r²SCAN predicts that SrThN2 in P63/mmc has a m_h* (ab plane) of 0.79 m₀ and a m_h* (∥ c) of 1.1 m₀. r²SCAN predicts that Pt4Ni7Ge in Cm, #8 has an avg. Bader charge (Ni) of 0.24 e, an avg. Bader charge (Pt) of -0.49 e and an avg. Bader charge (Ge) of 0.31 e.